Computed values

r²SCAN run on Fe7GaN2 [Fm-3m, No. 225], neutral Va_N defect, 40-atom cell finished: mean outward NN displacement Δr around the defect = -0.095 Å, maximum change in position of a host atom = 0.095 Å
r²SCAN run on NiCuAl2 [Cm, No. 8], neutral Ni_Al defect (next to 9 Al and 3 Ni), 36-atom cell finished: mean outward NN displacement Δr around the defect = -0.058 Å, maximum change in position of a host atom = 0.093 Å
r²SCAN run on LaRh6In5 [Cmmm, No. 65], neutral Va_Rh defect (14-fold site), 36-atom cell finished: mean outward NN displacement Δr around the defect = -0.017 Å, maximum change in position of a host atom = 0.141 Å
r²SCAN run on Co2PtNi [I4/mmm], neutral Ni-on-Pt antisite, 36-atom cell finished: mean outward NN displacement Δr around the defect = -0.056 Å, maximum change in position of a host atom = 0.057 Å
r²SCAN run on Cu4Al3 [R-3, No. 148], neutral Va_Al defect, 28-atom cell finished: mean outward NN displacement Δr around the defect = -0.089 Å, maximum change in position of a host atom = 0.312 Å
r²SCAN run on Mo5Ag2 [I4/mmm, No. 139], neutral Mo_Ag defect, 35-atom cell finished: mean outward NN displacement Δr around the defect = -0.026 Å, maximum change in position of a host atom = 0.089 Å
HSE06 run on KP2BiS6 [P2_1, No. 4], neutral Va_P defect (site 2 of 2), 40-atom cell finished: mean outward NN displacement Δr around the defect = -0.388 Å, maximum change in position of a host atom = 1.583 Å
r²SCAN run on Sc2IrCrO8 [Cmmm, No. 65], neutral Va_O defect (next to 1 Ir and 2 Sc), 24-atom cell (remark: doubtful) finished: mean outward NN displacement Δr around the defect = 0.189 Å, maximum change in position of a host atom = 0.221 Å